r2SCAN+rVV10 run on 6-atom Zn nanocluster on a single-layer 1T-PtSe2 nanosheet, non-reacted adsorption configuration (remark: this method missed its lab check; a larger cell may hold a lower, longer shape; the flat form isn't level) finished: energy of the heaped or upright form less the flat-lying form = 0.33 eV